Simulation summary

According to r²SCAN, Si-site Al at the symmetric tilt grain boundary with (112) boundary plane and [1-10] tilt axis in C11b MoSi2 (substituting for Si on the boundary plane, one solute atom per 0.82 nm²) (remark: not checked against measurements; the solute relaxes over 1 Å off that site) has a bulk-to-segregation-site energy difference for the solute, substitutional in bulk MoSi2 as reference (negative = exothermic segregation) of 0.16 eV.